formula  symmetry  case  functional  remark  result  observed
tetragonal Mg4RhCd  P4/mmm, tetragonal  -  PET-OMAD-S (machine-learned potential)  doubtful: it relaxed to a cell whose proportions differ from the given one's by over 8%; without LO-TO splitting  ω_max(Γ) 346 cm-1  -
tetragonal Sn13C  I-4m2, tetragonal  -  HSE06  -  mean density of states in a window of roughly ±0.4 eV centred on E_F 0.146 states/eV per atom  -
CaFe2O4-type strontium indium oxide  -  -  M05  -  computed band gap E_g 4.46 eV  band gap 3.6 eV (tunnel structure)
tetragonal NbRh4Al5  P4/mmm, tetragonal  -  r2SCAN  -  ρ_calc 7.645 g/cc; mean nearest-neighbour distance 2.599 Å; cell parameter a 2.959 Å; lattice constant c 15.87 Å; average Rh-site bond length (8 nearest neighbors) 2.573 Å  -
rhombohedral In3Al2PSb4  R3m, rhombohedral  +1% biaxial strain parallel to (0001)  PBE0  -  computed band gap E_g 0.92 eV  -
monoclinic ScAgSe2  C2/m, monoclinic  -  HSE06  -  ρ_calc 5.407 g/cc; mean nearest-neighbour distance 2.644 Å; cell parameter a 15.52 Å; unit-cell parameter b 3.971 Å; lattice constant c 6.817 Å; angle β between the conventional lattice vectors a and c 114.6 °  ScAgSe2 (orthorhombic, AgErSe2 type, P212121): density 5.33 g/cm³ (X-ray density)
rhombohedral Ba4N2HI  R-3m, rhombohedral  uniaxial [0001] strain of +1.5%  r2SCAN  without LO-TO splitting  ω_max(Γ) 698 cm-1  -
CuHg2GaTe4  Cm  on the lattice of CuHg2InTe4  MACE-MPA-0 (machine-learned potential)  -  frequency of the lowest Γ-point optical mode (negative values denote imaginary frequencies) 25.09 cm-1  -
hexagonal NaCaLuH6  P-6, hexagonal  at a pressure of 10 GPa  HSE06  without LO-TO splitting  ω_max(Γ) 1402 cm-1  -
orthorhombic RbKAlF5  Pmmm, orthorhombic  -  SevenNet-0 (machine-learned potential)  -  frequency of the lowest Γ-point optical mode (negative values denote imaginary frequencies) 72.72 cm-1  -
C11b Ti2Pd  -  -  r2SCAN+rVV10  -  computed band gap E_g 0.00 eV  -
cubic MnF3 (manganese trifluoride)  Pm-3m, cubic  -  r2SCAN  -  computed band gap E_g 0.00 eV  -
monoclinic Sn2GeSi  C2/m, monoclinic  -  MACE-MPA-0 (machine-learned potential)  -  polycrystalline shear modulus in the Voigt-Reuss-Hill approximation 21.28 GPa; Young's modulus E in the Hill approximation 56.40 GPa; ν (Hill average) 0.325; theoretical Vickers hardness (H_v, empirical model) 3.213 GPa; polycrystalline P-wave velocity 4.030 km s⁻¹; v_t (polycrystal) 2.051 km s⁻¹  -
monoclinic BaLaN4  C2, monoclinic  -  PET-OMAD-S (machine-learned potential)  -  mean atomic volume 16.5 Å³ per atom  -
rhombohedral Y3Ag4InO8  R-3m, rhombohedral  -  PBEsol  doubtful  harmonic mean of the directional hole effective masses 3.238 m0  -
triclinic Na2AlGaS3Te  P1, triclinic  -  LDA  -  mean atomic volume 23.7 Å³ per atom  -